Simulation summary

Compound	Symmetry	System	Functional	Remark	Valence band maximum below the vacuum level [eV]
C2N2H5Cl	Cmc21	sheet, 3 layers	TASK	doubtful	7.89
KBaHgSb	F-43m	(110) surface, 5.8 Å film	r2SCAN+rVV10	-	2.98
monoclinic AlGa3Sc2N6(100) surface	No. 12	t_film = 13.6 Å	DFT-r2SCAN	-	4.30
CsBr3	Pnma	(010) surface, 9.8 Å film	HISS+SOC	-	7.10
monoclinic AlGa2InO6(110) surface	No. 15	t_film = 13.0 Å	sX-LDA	-	8.03
monoclinic CoAsO4	No. 12	free-standing 2D crystal, 2-layer	sX-LDA	-	10.32
PtSn2S4Se2	-	point defect V_S⁰ (site 2 of 4) in a sheet, 27-atom simulation cell	SCAN+rVV10	doubtful	5.56
orthorhombic Cu2Ba3O5(010) surface	No. 71	t_film = 6.1 Å	DFT-PBEsol	-	3.31
Cd2Zn3Se2Te3	Cm	(010) surface, 4.3 Å film	N12-SX	-	5.84
Sn2S3Te	-	sheet	DFT-HSE06	-	6.45
tetragonal ThOPo	No. 129	free-standing 2D crystal, 1L	HISS	-	5.80
TlLaI	-	free-standing 2D crystal	HISS	-	4.29
PtSn2S5Se	-	free-standing 2D crystal	DFT-HSE06	doubtful	6.87
LuH2Br	-	point defect V_Br⁰ in a sheet, 32-atom simulation cell	DFT-PBEsol	-	3.82
orthorhombic ordered Si0.5Ge0.25Sn0.25(100) surface	No. 40	H-passivated thin film, t = 6.0 Å	rev-vdW-DF2	-	4.90
tetragonal ordered Mg0.6Hg0.4Se(100) surface	No. 119	t_film = 4.3 Å	DFT-PBEsol	-	5.61
rhombohedral CuRb2Cs3Sb2(11-20) surface	No. 166	t_film = 12.5 Å	DFT-r2SCAN	-	2.17
Ge2Sb4STe7	Pm	sheet, 1 layer	DFT-r2SCAN	doubtful	5.63
beta-B2O3	Cmc21	(010) surface, 6.9 Å film	DFT-PBEsol	-	7.89
monoclinic PtHf2Se3Te3	No. 8	free-standing 2D crystal, 2-layer	rev-vdW-DF2	doubtful: the cells may differ in a second way, such as a distortion that only some of them made, so their differences needn't come from the stated change	4.93
α-gadolinium sesquisulfide(001) surface	-	t_film = 22.6 Å	DFT-r2SCAN	-	4.45
monoclinic ZrSe2I2	No. 12	free-standing 2D crystal, 3-layer	HSE03+SOC	-	6.02
monoclinic Bi2Sb4SeTe8	No. 8	free-standing 2D crystal, 2-layer	PBEsol+D3	doubtful	4.81
monoclinic Sn2Zr2S7Se	No. 6	free-standing 2D crystal, 1L	r2SCAN+rVV10	-	6.84